First-principles data

formula, space group, case, method, remark, result
3C-SiC crystal (F-43m) with 1.5×10²¹ magnesium atoms per cubic centimeter incorporated on 3.12% of its silicon sites, -, "periodic array of neutral dopants, at the undoped r2SCAN lattice, no spin-orbit coupling", HSE06 on r2SCAN geometries, not checked against measurements, "normalised unfolded VB group velocity vs. the undoped VB, at the one-hole-per-dopant Fermi level 0.89; retained unfolding weight (valence band, at the level for 1 hole per dopant) 68 %; share of the band on Mg in the valence band at the level that one hole per dopant would reach 1.1 %; replaced-atom fraction of the undoped host valence band at the level that one hole per dopant would reach 0.9 %"
(001)-oriented polar orthorhombic Hf0.5Zr0.5O2 (space group Pca2_1) between short-circuited vanadium-terminated VN(111) electrodes, -, "8 cation planes thick, ordered alloy, rock-salt VN strained to fit the film, abrupt single-domain model, polarization counted from cubic fluorite, polarized from bottom to top, with one O moved from the film's outermost layer into the electrode at the bottom interface, one per 79 Å², neutral cell, planes counted from the interface that the polarization points away from", r2SCAN+rVV10, not checked against measurements; an electrode reconstructed; the defect may be spread over several sites, LDOS at E_F (cation plane 1) 0.084 per eV per cation; LDOS at E_F (cation plane 2) 0.0044 per eV per cation; LDOS at E_F (cation plane 3) 0.00038 per eV per cation; LDOS at E_F (cation plane 4) 2.7e-05 per eV per cation; LDOS at E_F (cation plane 5) 5.6e-05 per eV per cation; LDOS at E_F (cation plane 6) 0.00067 per eV per cation
clean (111) surface of iridium, -, "surface Ir atom (bonded to 9 Ir, and to Ga of the adsorbate; level with the adsorbate-free surface's top heavy atom; one of 3 alike) beside reacted GaEt3 (split into C2H5Ga (on Ir) and 2 × C2H5 (on Ir)), coverage 0.98 per nm²", r2SCAN+rVV10, other products may be lower, d_min(Ir–Ir) 2.66 Å; longest Ir–Ir bond length 2.78 Å; surface–adsorbate Ir–Ga bond length 2.54 Å
monoclinic zirconium dioxide, P21/c, "Cl atom occupying an O lattice site, on the O site with 3 Zr neighbours at a mean 2.09 Å, net spin 0 μB at charge +3 and 1 μB at charge +2, in a metastable form at charge +2", hybrid DFT (HSE06), it has rearranged away from the named sites; the same atoms are lower as another defect; one charge is never the lowest (negative U), E(2+/3+) - E_VBM 0.80 eV; E_CBM - E(2+/3+) 4.49 eV
bare InAs(110) surface, -, "etch step *InCl + Cl2(g) → *InCl-Cl + Cl (on 1 As), where Cl is shared with In (Cl2 splitting its Cl-Cl bond; once the site has reacted with 1 Cl2), 1.57 nm² cell", r2SCAN+rVV10, not checked against measurements, binding energy of the reactant on the surface before reaction (negative if bound) -0.55 eV; E(product) − E(separated reactants) -2.48 eV
PF3 adsorbed on Al-terminated NiAl(100), -, -, rev-vdW-DF2, -, shortest adsorbate-to-substrate P–Al bond distance 2.62 Å; shortest adsorbate-to-substrate F–Al bond distance 1.80 Å; longest intra-adsorbate F-P bond length 2.04 Å
non-crystalline In–Ga–Zn oxide with [In]:[Ga]:[Zn] = 4:1:1, -, "O atom (bonded to 2 In and 1 Ga at 1.80 to 2.11 Å), defect-free, quenched sample 5", LAK on r2SCAN geometries, such values missed their lab check; a learned potential made the glass, ¹⁷O quadrupole coupling constant (C_Q) 4.97 MHz
amorphous In-Ga-Zn oxide (In:Ga:Zn = 3:2:1), -, "O atom (bonded to 2 In and 1 Ga at 1.85 to 2.28 Å), defect-free, quenched sample 6", LAK on r2SCAN geometries, such values missed their lab check; a learned potential made the glass, ¹⁷O quadrupole coupling constant (C_Q) 4.82 MHz